Formula & System & Functional & Remark & Lower limit of the base-10 logarithm of the rate of uptake on oxidised Mo relative to that on SiO$_{2}$ at 250 °C & Lower limit of the base-10 logarithm of the rate of uptake on oxidised Mo relative to that on SiO$_{2}$ at 350 °C & Upper limit of log10 of the uptake rate on oxidized Mo over that on SiO$_{2}$ at 250 °C & Upper limit of log10 of the uptake rate on oxidized Mo over that on SiO$_{2}$ at 350 °C \\
\hline
natively oxidised molybdenum (modelled by amorphous MoO$_{3}$ with 4.1 OH per square nanometre) against amorphous SiO$_{2}$ with 4.1 OH per square nanometre & initial uptake of tricarbonyl(trimethylenemethane)ruthenium after the inhibitor 3-hexyne (100 Pa; a full layer wherever it stays), precursor at 10 Pa & transition-state theory on HSE06-D3(BJ)//r2SCAN+rVV10 (no better than guessing on published processes) & r2SCAN+rVV10 missed its lab check on sticking probabilities; first steps on ideal surfaces, not a film's selectivity; one patch of a glass that a learned potential made; the limits are for a further step that takes 1 s or no time; the reference surface relaxed to a lower form; the slab has a lower form; this approach missed its lab check on selectivity; uptake on oxidised Mo is rough & 1.4 & -0.6 & 3.7 & 6.1 \\